Simulation summary

Within HSE06, Te$_{\mathrm{Si}}$-In$_{\mathrm{Si}}$ in diamond cubic Si (most favourable atomic arrangement for each defect charge) is found to have a relaxation volume for q = +1, E$_{F}$ at the VBM of 24.0 Å³, a relaxation volume for q = +1, E$_{F}$ at the CBM of 21.1 Å³, a dE_f/dε_∥ ((001) biaxial strain, tension positive, charge state +1, E$_{F}$ = E$_{VBM}$) of -184 meV/%, a rate of change of the formation energy with uniaxial-stress tensile strain along [110], q = +1, Fermi energy at the valence band edge, lowest value over orientations of -93 meV/% and a max. dE_f/dε over orientations (uniaxial stress ∥ [110], tensile ε > 0, q = +1, E$_{F}$ = E$_{VBM}$) of -79 meV/%.
Within DD-r²SCAN, Na on Cu's site next to a vacancy of Cu in Cu2O (Pn-3m) (in its lowest form at each charge) (remark: not checked against measurements) is found to have a relaxation volume for q = -1, E$_{F}$ at the VBM of -7.5 Å³, a relaxation volume for q = -1, E$_{F}$ at the CBM of -10.8 Å³, a minimum dE_f/dε over defect orientations for biaxial tensile strain in the (001) plane, q = -1, E$_{F}$ at the VBM of -6 meV/%, a (dE_f/dε_∥)_max over orientations, (001) biaxial strain, tension positive, q = -1, E$_{F}$ = E$_{VBM}$ of 57 meV/%, a rate of change of the formation energy with uniaxial-stress tensile strain along [110], q = -1, Fermi energy at the valence band edge, lowest value over orientations of -7 meV/% and a max. dE_f/dε over orientations (uniaxial stress ∥ [110], tensile ε > 0, q = -1, E$_{F}$ = E$_{VBM}$) of 39 meV/%.
Si$_{\mathrm{N}}$-Al$_{\mathrm{Si}}$ in beta-Si$_{3}$N$_{4}$ (most favourable atomic arrangement for each defect charge) was studied in DD-r²SCAN (remark: the pair may not be bound; not checked against measurements), where its defect relaxation volume for q = 0 equals 18.8 Å³, its slope of the defect formation energy versus biaxial strain in the (001) plane (tensile positive) for charge state 0 equals -739 meV/%, its minimum ∂E$_{form}$/∂ε over orientations, uniaxial tension along [100] with lateral relaxation, charge state 0 equals -243 meV/% and its maximum ∂E$_{form}$/∂ε over orientations, uniaxial tension along [100] with lateral relaxation, charge state 0 equals -183 meV/%.
Si$_{\mathrm{Al}}$-Si$_{\mathrm{Al}}$ in theta-Al$_{2}$O$_{3}$ (most favourable atomic arrangement for each defect charge) was studied in r2SCAN (remark: not checked against measurements), where its defect relaxation volume for q = 0 equals -1.6 Å³, its slope of the defect formation energy versus biaxial strain in the (001) plane (tensile positive) for charge state 0 equals 81 meV/% and its ∂E$_{form}$/∂ε for [100] uniaxial loading with free lateral relaxation, tensile strain positive, charge 0 equals -78 meV/%.
Within r2SCAN, a vacancy of Si next to interstitial H in 3C-SiC (F-43m) (in its lowest form at each charge) (remark: the spin is unsure; not checked against measurements) is found to have a defect relaxation volume for q = 0 of 3.8 Å³, a lowest (most negative or least positive) strain derivative of the formation energy among defect orientations, (001) biaxial tension, q = 0 of -88 meV/%, a biaxial strain coefficient of the defect formation energy ((001) plane, tensile positive), highest value over all orientations, charge state 0 of -66 meV/%, a minimum ∂E$_{form}$/∂ε over orientations, uniaxial tension along [110] with lateral relaxation, charge state 0 of -47 meV/% and a maximum ∂E$_{form}$/∂ε over orientations, uniaxial tension along [110] with lateral relaxation, charge state 0 of -26 meV/%.
Within DD-r²SCAN, Fe$_{\mathrm{Ge}}$ in rutile GeO$_{2}$ (most favourable atomic arrangement for each defect charge) (remark: not checked against measurements) is found to have a relaxation volume for q = +1, E$_{F}$ at the VBM of -0.3 Å³ and a relaxation volume for q = +1, E$_{F}$ at the CBM of 8.0 Å³.
Within r2SCAN, La on Hf's site next to W on Hf's site in monoclinic HfO2 (P21/c) (in its lowest form at each charge) (remark: not checked against measurements) is found to have a relaxation volume for q = -1, E$_{F}$ at the VBM of 13.1 Å³ and a relaxation volume for q = -1, E$_{F}$ at the CBM of 12.2 Å³.
Within r2SCAN, Ge$_{\mathrm{Zr}}$-Cl$_{\mathrm{O}}$ in monoclinic ZrO$_{2}$ (most favourable atomic arrangement for each defect charge) (remark: not checked against measurements) is found to have a relaxation volume for q = +1, E$_{F}$ at the VBM of 6.9 Å³, a relaxation volume for q = +1, E$_{F}$ at the CBM of 7.0 Å³, a dE_f/dε_∥ ((001) biaxial strain, tension positive, charge state +1, E$_{F}$ = E$_{VBM}$) of 41 meV/% and a slope of defect formation energy vs. tensile strain, uniaxial stress along [100], charge +1, Fermi level at the valence band edge of 6 meV/%.
Within HSE06, interstitial Au in wurtzite ZnO (P63mc) (in the lowest form on its migration path) (remark: a rival form or path lies close; not checked against measurements) is found to have a relaxation volume for q = +1, E$_{F}$ at the VBM of 22.6 Å³ and a relaxation volume for q = +1, E$_{F}$ at the CBM of 25.2 Å³.
F$_{\mathrm{i}}$-S$_{\mathrm{O}}$ in quartz (SiO$_{2}$) (P3$_{2}$21, trigonal) (most favourable atomic arrangement for each defect charge) was studied in r2SCAN (remark: not checked against measurements), where its relaxation volume for q = -1, E$_{F}$ at the VBM equals 41.3 Å³, its relaxation volume for q = -1, E$_{F}$ at the CBM equals 26.4 Å³, its dE_f/dε_∥ ((001) biaxial strain, tension positive, charge state -1, E$_{F}$ = E$_{VBM}$) equals -180 meV/%, its rate of change of the formation energy with uniaxial-stress tensile strain along [100], q = -1, Fermi energy at the valence band edge, lowest value over orientations equals -101 meV/% and its max. dE_f/dε over orientations (uniaxial stress ∥ [100], tensile ε > 0, q = -1, E$_{F}$ = E$_{VBM}$) equals -39 meV/%.
S$_{\mathrm{O}}$-C$_{\mathrm{O}}$ in beta-Ga$_{2}$O$_{3}$ (C2/m, monoclinic) (most favourable atomic arrangement for each defect charge) was studied in r2SCAN (remark: not checked against measurements), where its defect relaxation volume for q = 0 equals 15.7 Å³, its slope of the defect formation energy versus biaxial strain in the (001) plane (tensile positive) for charge state 0 equals -382 meV/% and its ∂E$_{form}$/∂ε for [100] uniaxial loading with free lateral relaxation, tensile strain positive, charge 0 equals -104 meV/%.
P$_{\mathrm{N}}$-Fe$_{\mathrm{Ga}}$ in wurtzite GaN (P6$_{3}$mc, hexagonal) (most favourable atomic arrangement for each defect charge) was studied in r2SCAN (remark: not checked against measurements), where its relaxation volume for q = -1, E$_{F}$ at the VBM equals 15.3 Å³, its relaxation volume for q = -1, E$_{F}$ at the CBM equals 9.5 Å³, its dE_f/dε_∥ ((001) biaxial strain, tension positive, charge state -1, E$_{F}$ = E$_{VBM}$) equals -273 meV/%, its rate of change of the formation energy with uniaxial-stress tensile strain along [100], q = -1, Fermi energy at the valence band edge, lowest value over orientations equals -99 meV/% and its max. dE_f/dε over orientations (uniaxial stress ∥ [100], tensile ε > 0, q = -1, E$_{F}$ = E$_{VBM}$) equals -89 meV/%.
P on Si's site next to Y on Hf's site in HfSiO4 (I41/amd) (in its lowest form at each charge) was studied in HSE06 (remark: not checked against measurements), where its defect relaxation volume for q = 0 equals 6.7 Å³, its slope of the defect formation energy versus biaxial strain in the (001) plane (tensile positive) for charge state 0 equals -181 meV/% and its ∂E$_{form}$/∂ε for [100] uniaxial loading with free lateral relaxation, tensile strain positive, charge 0 equals -86 meV/%.
Ti$_{\mathrm{Al}}$-Si$_{\mathrm{Al}}$ in wurtzite AlN (P6$_{3}$mc, hexagonal) (most favourable atomic arrangement for each defect charge) was studied in DD-r²SCAN (remark: not checked against measurements), where its relaxation volume for q = +1, E$_{F}$ at the VBM equals 1.4 Å³, its relaxation volume for q = +1, E$_{F}$ at the CBM equals 8.4 Å³, its dE_f/dε_∥ ((001) biaxial strain, tension positive, charge state +1, E$_{F}$ = E$_{VBM}$) equals 18 meV/%, its rate of change of the formation energy with uniaxial-stress tensile strain along [100], q = +1, Fermi energy at the valence band edge, lowest value over orientations equals -12 meV/% and its max. dE_f/dε over orientations (uniaxial stress ∥ [100], tensile ε > 0, q = +1, E$_{F}$ = E$_{VBM}$) equals 23 meV/%.
Hf on In's site next to Zn on In's site in bixbyite In2O3 (Ia-3) (in its lowest form at each charge) was studied in HSE06 (remark: not checked against measurements), where its defect relaxation volume for q = 0 equals -5.1 Å³, its lowest (most negative or least positive) strain derivative of the formation energy among defect orientations, (001) biaxial tension, q = 0 equals 50 meV/%, its biaxial strain coefficient of the defect formation energy ((001) plane, tensile positive), highest value over all orientations, charge state 0 equals 67 meV/%, its minimum ∂E$_{form}$/∂ε over orientations, uniaxial tension along [110] with lateral relaxation, charge state 0 equals 14 meV/% and its maximum ∂E$_{form}$/∂ε over orientations, uniaxial tension along [110] with lateral relaxation, charge state 0 equals 31 meV/%.
Be$_{\mathrm{i}}$ in BN (F$\bar{4}$3m, cubic) (in the most stable geometry along its diffusion pathway) was studied in HSE06 (remark: not checked against measurements), where its relaxation volume for q = +2, E$_{F}$ at the VBM equals 6.5 Å³ and its relaxation volume for q = +2, E$_{F}$ at the CBM equals 7.5 Å³.